{"formula": "KHgPdAlS4", "sg": "I-4", "xc": "DFT-HSE06", "magnetic moment [μB per atom]": 0.00}
{"formula": "Li₃As₄O₁₂", "sg": "C2/m", "xc": "DFT-r2SCAN", "remark": "the magnetic order is undecided", "magnetic moment [μB per atom]": 0.05}
{"formula": "T′-La₄Ni₃O₈", "xc": "r2SCAN+U", "magnetic moment [μB per atom]": 0.00}
{"formula": "Ti7N8", "sg": "R3m", "xc": "DFT-r2SCAN", "magnetic moment [μB per atom]": 0.00}
{"formula": "Ti₃NbGaGe₇", "sg": "Pmm2", "xc": "DFT-r2SCAN", "magnetic moment [μB per atom]": 0.00}
{"formula": "Cs₃Sc₄Se₈", "sg": "R3̄m", "xc": "r2SCAN+rVV10", "magnetic moment [μB per atom]": 0.00}
{"formula": "Ca₂GeSe₄", "sg": "Pnma", "xc": "r2SCAN+rVV10", "magnetic moment [μB per atom]": 0.00}
{"formula": "NiAs-type MgS", "sg": "P6₃/mmc", "xc": "HSE06+D3", "magnetic moment [μB per atom]": 0.00}
{"formula": "Cd₈Be₃O₁₁", "sg": "Cc", "xc": "DFT-r2SCAN", "magnetic moment [μB per atom]": 0.00}
{"formula": "Pb8Tb18MnI18", "sg": "Cm", "xc": "r2SCAN+rVV10", "remark": "4f moments left out", "magnetic moment [μB per atom]": 0.00}
{"formula": "CuGaCOCl4", "sg": "P-1", "xc": "r2SCAN+rVV10", "magnetic moment [μB per atom]": 0.00}
{"formula": "Ti2TaNbAu2N2", "sg": "P21/m", "xc": "DFT-r2SCAN", "magnetic moment [μB per atom]": 0.00}
{"formula": "PrMo₆Se₈ Chevrel phase", "xc": "DFT-r2SCAN", "remark": "4f moments left out", "magnetic moment [μB per atom]": 0.00}
{"formula": "Mg3B2O2", "sg": "R-3m", "xc": "DFT-r2SCAN", "magnetic moment [μB per atom]": 0.00}
{"formula": "PbCdO₃·H₂O", "sg": "Amm2", "xc": "DFT-r2SCAN", "magnetic moment [μB per atom]": 0.00}
{"formula": "Zn₃BeS₄", "sg": "R3m", "xc": "DFT-HSE06", "magnetic moment [μB per atom]": 0.00}
{"formula": "Zr₂WC₃", "sg": "P6₃/mmc", "xc": "DFT-r2SCAN", "magnetic moment [μB per atom]": 0.00}
{"formula": "Ba₂NiTiO₆", "sg": "R3m", "xc": "DFT-r2SCAN", "magnetic moment [μB per atom]": 0.00}
{"formula": "WPt", "sg": "P2/m", "xc": "DFT-PBEsol", "magnetic moment [μB per atom]": 0.00}
{"formula": "Zn2Ti5N4", "sg": "P-3m1", "xc": "DFT-r2SCAN", "magnetic moment [μB per atom]": 0.00}
{"formula": "Rh₆InAl₄Sn", "sg": "Amm2", "xc": "DFT-r2SCAN", "magnetic moment [μB per atom]": 0.00}
{"formula": "Cs₃RbTlAl₃S₈", "sg": "Cc", "xc": "DFT-r2SCAN", "magnetic moment [μB per atom]": 0.00}
{"formula": "KRu₂Ge₅", "sg": "I4/mcm", "xc": "DFT-r2SCAN", "magnetic moment [μB per atom]": 0.00}
{"formula": "IrO₃", "sg": "Im3̄", "xc": "DFT-r2SCAN", "magnetic moment [μB per atom]": 0.41}